Simulation summary

- TlAgMnBr4 (P21/m): r²SCAN+U+rVV10 shifted to the HSE06 gap E$_{onset}$ (direct absorption, α = 1/μm) 4.18 eV, theoretical optical absorption onset relative to E$_{g}$ 0.32 eV, E$_{onset}$ (direct absorption, α = 10/μm) 4.58 eV, absorption coefficient at 589 nm from direct transitions 0.00 per μm, photovoltaic efficiency limit of a 0.5 μm film from direct optical transitions 0.0 %